Crystal & Space group & Case & Functional & Remark & Surface energy per unit area [J m-2] \\
\hline
manganese monophosphide (100) & Pnma & 10.4 Å slab & LDA & doubtful & 3.11 \\